DFT results

| compound | space group | system | experiment | functional | remark | electron work function [eV] |
|---|---|---|---|---|---|---|
| alpha-Zr(0001) slab | P6_3/mmc | film thickness 10.3 Å | Zr (P63/mmc): work function = 4.21 eV (polycrystal, thermionic) | PBEsol | - | 3.63 |
| In2Te3 | R-3m | 2D sheet, N = 2 layers | - | LDA | - | 5.43 |
| rock-salt ScP(110) slab | - | film thickness 7.4 Å | - | LDA | - | 4.41 |
| B33 NiZr(010) slab | - | film thickness 9.9 Å | - | PBEsol | - | 3.68 |
| TiSi2 | - | film, in (001) orientation,, approx. thickness 8 Å, Hf instead of the outermost Ti | - | r²SCAN | - | 3.56 |
| AuPt(11-20) slab | P-6m2 | film thickness 7.0 Å | - | PBEsol | - | 5.18 |
| W4Ti(0001) slab | R-3m | film thickness 13.8 Å | - | PBE | - | 4.08 |
| CoGe(110) slab | Pm-3m | film thickness 6.1 Å | - | PBEsol | - | 4.77 |
| MoWC(010) slab | P2_12_12 | film thickness 5.2 Å | - | vdW-DF-cx | - | 3.53 |
| Pt2HfCa(010) slab | Amm2 | film thickness 10.1 Å | - | LDA | - | 3.66 |
| GaSb(100) slab | I-4m2 | film thickness 10.9 Å | GaSb (F-43m): work function = 4 eV (single crystal, (100) face, p-type) | PBE | - | 4.29 |
| NiPtGeSi(010) slab | P2_1/m | film thickness 7.2 Å | - | PBEsol | - | 4.79 |
| MoGeSi(110) slab | I4mm | film thickness 11.6 Å | - | r²SCAN | - | 4.16 |
| Cr2PAs(100) slab | Pmn2_1 | film thickness 9.3 Å | - | PBE | doubtful | 4.28 |
| ThCr2Si2-type BaRu2As2 | I4/mmm | (101) surface, 11.9 Å film | - | PBE | - | 4.15 |
| W2MoSi6 | C2/m | (100) surface, 3.9 Å film | - | RPBE | - | 4.55 |
| NbMoS4 | - | 2D sheet | - | LDA | - | 6.25 |
| HfSeTe | P3m1 | 2D sheet, 1 monolayer | - | rev-vdW-DF2 | doubtful | 5.00 |
| TlMgLi2(110) slab | Fm-3m | film thickness 9.4 Å | - | optB86b-vdW | - | 3.63 |
| Ga2ZrSc(110) slab | Pmmm | film thickness 4.8 Å | - | PBEsol | - | 3.93 |
| Al4Sr | - | film, in (100) orientation,, thickness ≈ 11 Å | - | PBEsol | - | 3.73 |
| Al2CuAg(100) slab | Imm2 | film thickness 7.3 Å | - | r²SCAN | - | 4.27 |
| CdLi(10-10) slab | R-3m | film thickness 4.3 Å | - | PBEsol | - | 3.58 |
| Ga3ScC3(11-20) slab | P-6m2 | film thickness 5.1 Å | - | r2SCAN+D3(BJ) | - | 3.88 |
| Cu2MgO3(010) slab | Pmmn | film thickness 9.5 Å | - | revPBE+D3(BJ) | - | 5.29 |
| Nb3Au2 | - | (001) film, about 8 Å thick, with Hg for the outermost Au | - | PBE | - | 4.50 |
| PbAu2P2(110) slab | Cmcm | film thickness 12.7 Å | - | PBE | - | 4.49 |
| LaO | Fm-3m | (110) surface, 5.4 Å film | - | PBEsol | - | 2.62 |
| PdPtSi2(001) slab | P2_1/m | film thickness 18.2 Å | - | PBE | - | 4.68 |
| AlBaSi(11-20) slab | P-6m2 | film thickness 8.6 Å | - | PBEsol | - | 3.35 |
| L10 FeNi(110) slab | P4/mmm | film thickness 3.5 Å | - | RPBE | - | 4.06 |
| ReFe3 | - | (0001) film, about 10 Å thick ({0001} on the underlying hexagonal axes), with Os for the outermost Fe | - | r²SCAN | doubtful | 5.39 |